bare monoclinic ZrO2(-111), surface O atom (bonded to 2 Zr, and to Si of the adsorbate; 0.1 Å above the adsorbate-free surface's top heavy atom) beside reacted SiHMe3 (split into C3H9Si (on O) and H (on Zr)), coverage 0.75 per nm² by r²SCAN+rVV10 (remark: other products may be lower) -> shortest bond length O-Zr 2.16 Å, longest bond length O-Zr 2.20 Å, bond length O-Si (to the adsorbate) 1.66 Å